- Mg₂CaS₃O₁₂ (P6₃/m): LDA (remark: doubtful: it includes the strain energy of another functional's geometry) enthalpy of formation -2.35 eV atom⁻¹